Computed values

With r²SCAN+rVV10//rev-vdW-DF2, we obtain for SiH(CH3)3 adsorbed on the Mo(110) surface with 2.3 preadsorbed acetylacetonate ligands per nm² (1.75 nm² cell, acac: acetylacetonate) (remark: the same calculation in rev-vdW-DF2 missed its lab check on clean surfaces; the layer has a lower arrangement that the search missed) a ΔE_ads (negative for stable adsorption) of -0.47 eV.
Calculations on Cu(Me-amd) adsorbed on Al/Cu-terminated θ-CuAl2(101) (Me-amd: N,N'-dimethylacetamidinate) with r²SCAN+rVV10//rev-vdW-DF2 (remark: the same calculation in rev-vdW-DF2 missed its lab check) yield a ΔE_ads (negative for stable adsorption) of -5.46 eV and a reaction energy to form it from solid copper and gaseous CH4, NH3 and H2 of 3.05 eV.
With HSE06-D3//r²SCAN+rVV10, we obtain for SiMe3(NMe2) adsorbed on Si(111), with one OH on each top Si atom (coverage 0.87 × 10¹⁴ cm⁻², molecular state) (remark: not checked against measurements; an idealized termination) a binding energy to the surface (negative if bound) of -0.75 eV.
With rev-vdW-DF2//r²SCAN+rVV10, we obtain for CH4 adsorbed at a fluorinated α-Al2O3(0001) surface carrying 5.1 singly coordinated and 5.1 bridging F atoms per nm² (coverage 0.73 × 10¹⁴ cm⁻², molecular state) (remark: not checked against measurements) a binding energy to the surface (negative if bound) of -0.08 eV.
With r²SCAN+rVV10//rev-vdW-DF2, we obtain for adsorbed Co(CH2CHCH2)(CO)3 on the silicon-terminated (111) surface of CoSi2 already bearing 6.1 CH2CHCH2 per square nanometer (lateral cell area: 1.49 nm²) (remark: the same calculation in rev-vdW-DF2 missed its lab check on clean surfaces; the surface itself rearranges) a ΔE_ads (negative for stable adsorption) of -0.71 eV and a change in adsorption energy relative to the clean surface (positive = weaker binding) of -0.09 eV.
With rev-vdW-DF2, we obtain for adsorbed Si2H6 on the silicon-terminated (110) surface of Mo3Si already bearing 3.0 CO per square nanometer (lateral cell area: 1.35 nm²) (remark: this method missed its lab check on clean surfaces; an adsorbate has partly split) a ΔE_ads (negative for stable adsorption) of -1.72 eV and a change in adsorption energy relative to the clean surface (positive = weaker binding) of 0.00 eV.
With rev-vdW-DF2, we obtain for Ti(N(CH3)2)2Cl2 adsorbed on Al-terminated γ-TiAl(110) precovered with 7.3 CH3 per nm² (lateral cell area: 1.37 nm²) (remark: this method missed its lab check on clean surfaces; the surface itself rearranges; the layer rearranges into a lower form than its reference; an adsorbed state may be short-lived) a ΔE_ads (negative for stable adsorption) of -0.46 eV.
With RPBE//rev-vdW-DF2, we obtain for IrCl3(ads) on NH-precovered Ir(111) with a NH areal density of 7.8 × 10^14 cm⁻² (lateral cell area: 1.03 nm²) (remark: the same calculation in rev-vdW-DF2 missed its lab check on clean surfaces; the layer rearranges into a higher form than its reference, and a lower one may exist; an adsorbed state may be short-lived; the layer has a lower arrangement that the search missed) a ΔE_ads (negative for stable adsorption) of -2.36 eV.